First-principles data

Compound, Symmetry, Method, Remark, Energy of mixing from Pb5Sn3S8 and Cd5Sn3S8 in the Pmm2 structure [meV/atom]
orthorhombic Cd2Pb3S8Sn3, "Pmm2, No. 25", DFT-LDA, doubtful: it includes the strain energy of another functional's geometry, 17.12